Crystal & Space group & Theory & Distance to the next valence band [eV] \\
\hline
CoHf6Br15 & Im-3m & r2SCAN+rVV10 & 0.00 \\
BiNaGe2Cl8 & #2 & r2SCAN+rVV10 & 0.28 \\
C12H24N3O12Tb & #146 & r2SCAN+rVV10 & 0.00 \\
rubidium gold hydride Rb2AuH & #63 & r2SCAN+rVV10 & 1.56 \\